Compound, Space group, Case, Theory, Electronic density of states near the Fermi level (within about 0.2 eV) [states/eV per atom]
Cr, Im-3m, "(111) surface, 4.1 Å film", WC, 0.858